Simulation summary

niobium rhodium phosphide NbRhP₂ in Pnma, No. 62 / DFT-r2SCAN / ħω_p (intraband, unscreened): 3.44 eV / lowest of the three principal unscreened plasma energies: 2.73 eV / energy of the lowest-lying plasmon: 21.19 eV / solar absorptance of an opaque sample: 48 % / VLT (10 nm film): 26 % / bandwidth of hyperbolic dispersion: 0.00 eV
intermetallic Ti₃Pd₅ in Ibam, No. 72 / DFT-r2SCAN / ħω_p (intraband, unscreened): 2.59 eV / lowest of the three principal unscreened plasma energies: 2.31 eV / energy of the lowest-lying plasmon: 10.58 eV / solar absorptance of an opaque sample: 46 % / VLT (10 nm film): 19 % / bandwidth of hyperbolic dispersion: 0.00 eV
intermetallic CaPdGa₁₁ in C2/m, No. 12 / DFT-r2SCAN / ħω_p (intraband, unscreened): 5.91 eV / lowest of the three principal unscreened plasma energies: 5.33 eV / energy of the lowest-lying plasmon: 13.49 eV / localised surface plasmon Q factor (−ε1/ε2) for 633 nm light: 0.89 / solar absorptance of an opaque sample: 20 % / VLT (10 nm film): 11 %
calcium palladium germanide Ca₄PdGe in C2/c, No. 15 / DFT-r2SCAN / ħω_p (intraband, unscreened): 2.28 eV / lowest of the three principal unscreened plasma energies: 1.83 eV / energy of the lowest-lying plasmon: 10.53 eV / localised surface plasmon Q factor (−ε1/ε2) for 633 nm light: 0.23 / solar absorptance of an opaque sample: 48 % / VLT (10 nm film): 38 %
intermetallic NiPdAuZn in F-43m, No. 216 / DFT-r2SCAN / ħω_p (intraband, unscreened): 4.99 eV / lowest of the three principal unscreened plasma energies: 4.80 eV / localised surface plasmon Q factor (−ε1/ε2) for 633 nm light: 0.06 / solar absorptance of an opaque sample: 36 % / VLT (10 nm film): 25 % / mean imaginary dielectric constant ε₂ due to interband transitions at wavelengths of 800 to 2500 nm: 33
palladium copper silicide Pd₆Cu₂Si in P4₂/mnm, No. 136 / DFT-r2SCAN / ħω_p (intraband, unscreened): 4.39 eV / lowest of the three principal unscreened plasma energies: 3.92 eV / localised surface plasmon Q factor (−ε1/ε2) for 633 nm light: 0.45 / solar absorptance of an opaque sample: 34 % / VLT (10 nm film): 26 % / bandwidth of hyperbolic dispersion: 0.00 eV
intermetallic LiPaNi₄ in F-43m, No. 216 / DFT-r2SCAN / ħω_p (intraband, unscreened): 1.54 eV / energy of the lowest-lying plasmon: 10.50 eV / solar absorptance of an opaque sample: 41 % / VLT (10 nm film): 18 % / mean imaginary dielectric constant ε₂ due to interband transitions at wavelengths of 800 to 2500 nm: 48
intermetallic PdIn in Cmcm, No. 63 / DFT-r2SCAN / ħω_p (intraband, unscreened): 6.94 eV / lowest of the three principal unscreened plasma energies: 6.51 eV / energy of the lowest-lying plasmon: 11.26 eV / localised surface plasmon Q factor (−ε1/ε2) for 633 nm light: 1.6 / solar absorptance of an opaque sample: 28 % / VLT (10 nm film): 48 %
La₅NSe₄ in I4/mmm, No. 139 / r²SCAN+rVV10 / ħω_p (intraband, unscreened): 3.90 eV / lowest of the three principal unscreened plasma energies: 2.90 eV / energy of the lowest-lying plasmon: 2.00 eV / spectral width of the transmission window above the plasmon: 0.00 eV / localised surface plasmon Q factor (−ε1/ε2) for 633 nm light: 0.22 / solar absorptance of an opaque sample: 53 %
barium calcium gallium silicide BaCaGa₂Si₂ in P6₃/mmc, No. 194 / DFT-r2SCAN / ħω_p (intraband, unscreened): 3.56 eV / lowest of the three principal unscreened plasma energies: 2.86 eV / energy of the lowest-lying plasmon: 12.20 eV / solar absorptance of an opaque sample: 59 % / VLT (10 nm film): 31 % / bandwidth of hyperbolic dispersion: 0.00 eV
intermetallic PdPt₄ in Immm, No. 71 / DFT-r2SCAN / ħω_p (intraband, unscreened): 7.00 eV / lowest of the three principal unscreened plasma energies: 6.69 eV / localised surface plasmon Q factor (−ε1/ε2) for 633 nm light: 1.1 / solar absorptance of an opaque sample: 20 % / VLT (10 nm film): 18 % / bandwidth of hyperbolic dispersion: 0.00 eV
hafnium palladium copper silicide HfPdCuSi₂ in I-4m2, No. 119 / DFT-r2SCAN / ħω_p (intraband, unscreened): 4.55 eV / energy of the lowest-lying plasmon: 18.16 eV / solar absorptance of an opaque sample: 45 % / VLT (10 nm film): 22 % / bandwidth of hyperbolic dispersion: 0.00 eV / mean imaginary dielectric constant ε₂ due to interband transitions at wavelengths of 800 to 2500 nm: 31
palladium rhodium antimonide Pd₂RhSb in F-43m, No. 216 / DFT-r2SCAN / ħω_p (intraband, unscreened): 6.02 eV / energy of the lowest-lying plasmon: 8.02 eV / localised surface plasmon Q factor (−ε1/ε2) for 633 nm light: 0.56 / solar absorptance of an opaque sample: 38 % / VLT (10 nm film): 36 % / mean imaginary dielectric constant ε₂ due to interband transitions at wavelengths of 800 to 2500 nm: 20
titanium copper tin nitride Ti₄CuSnN₂ in P-6m2, No. 187 / DFT-r2SCAN / ħω_p (intraband, unscreened): 2.82 eV / lowest of the three principal unscreened plasma energies: 1.51 eV / energy of the lowest-lying plasmon: 15.25 eV / solar absorptance of an opaque sample: 42 % / VLT (10 nm film): 20 % / bandwidth of hyperbolic dispersion: 0.00 eV
Sr3Zn4In2 in C2/m / DFT-r2SCAN / ħω_p (intraband, unscreened): 3.59 eV / lowest of the three principal unscreened plasma energies: 3.10 eV / energy of the lowest-lying plasmon: 10.79 eV / localised surface plasmon Q factor (−ε1/ε2) for 633 nm light: 0.76 / solar absorptance of an opaque sample: 38 % / VLT (10 nm film): 37 %
intermetallic IrGa₂ in Pnma, No. 62 / DFT-r2SCAN / ħω_p (intraband, unscreened): 4.67 eV / lowest of the three principal unscreened plasma energies: 3.16 eV / energy of the lowest-lying plasmon: 17.71 eV / solar absorptance of an opaque sample: 52 % / VLT (10 nm film): 27 % / bandwidth of hyperbolic dispersion: 0.28 eV